1. Nb4CN (space group C2/m): r²SCAN mean interband ε″ (800–2500 nm) 28
2. TiPd3In2 (space group Cmmm): r²SCAN mean interband ε″ (800–2500 nm) 36
3. ScRh4Sn3 (space group I4/mmm): r²SCAN mean interband ε″ (800–2500 nm) 38
4. Pd3PtCu3 (space group R-3): r²SCAN mean interband ε″ (800–2500 nm) 54
5. Ti5Sn3S (space group P63/mcm): r²SCAN mean interband ε″ (800–2500 nm) 33
6. Mn2CoAl3 (space group P4/mmm): r²SCAN mean interband ε″ (800–2500 nm) 41
7. Ca3AgSi3 (space group C2/m): r²SCAN mean interband ε″ (800–2500 nm) 9.9
8. Ti4Fe3Co2 (space group P-3m1): r²SCAN mean interband ε″ (800–2500 nm) 34
9. LaScPt2Si2 (space group P-3m1): r²SCAN mean interband ε″ (800–2500 nm) 19
10. Pt7AlSn2 (space group I4/mmm): r²SCAN mean interband ε″ (800–2500 nm) 40
11. HfRhAu2 (space group Cmcm): r²SCAN mean interband ε″ (800–2500 nm) 26
12. V4CrCo (space group P4/mmm): r²SCAN mean interband ε″ (800–2500 nm) 43
13. W3GaAl3Ge2 (space group C2): r²SCAN mean interband ε″ (800–2500 nm) 18
14. VMoP2 (space group P-3m1): r²SCAN mean interband ε″ (800–2500 nm) 35
15. TaRuRhPd (space group Pmmm): r²SCAN mean interband ε″ (800–2500 nm) 34
16. Ba2CuAs3 (space group Fmmm): r2SCAN+rVV10 mean interband ε″ (800–2500 nm) 15
17. Mg2Pd2Au3 (space group C2/m): r²SCAN mean interband ε″ (800–2500 nm) 28
18. Sc3IrGa3Ge2 (space group P-62m): r²SCAN mean interband ε″ (800–2500 nm) 13
19. La3Rh2Au4 (space group C2/m): r²SCAN mean interband ε″ (800–2500 nm) 32
20. SrGaSn (space group P63/mmc): r²SCAN mean interband ε″ (800–2500 nm) 13
21. Au7InAl2 (space group I4/mmm): r²SCAN mean interband ε″ (800–2500 nm) 65
22. Zr3Co2Ir (space group Cmmm): r²SCAN mean interband ε″ (800–2500 nm) 26
23. Ag2Au4Ga (space group Cmmm): r²SCAN mean interband ε″ (800–2500 nm) 49
24. Zr8Co2Zn (space group C2/m): r²SCAN mean interband ε″ (800–2500 nm) 45
25. YRhAs (space group Pnma): r²SCAN mean interband ε″ (800–2500 nm) 17
26. CaPt3 (space group R-3m): r²SCAN mean interband ε″ (800–2500 nm) 51
27. V8CN2 (space group C2/m): r²SCAN mean interband ε″ (800–2500 nm) 49
28. Ti3SiC (space group Pnma): r²SCAN mean interband ε″ (800–2500 nm) 27
29. MgPdAu (space group Cm): r²SCAN mean interband ε″ (800–2500 nm) 29
30. Ir5ZnAl4 (space group P4/mmm): r²SCAN mean interband ε″ (800–2500 nm) 21
31. V3Ru4Ga (space group Pmmm): r²SCAN mean interband ε″ (800–2500 nm) 32
32. TaPd4Pt (space group C2/m): r²SCAN mean interband ε″ (800–2500 nm) 47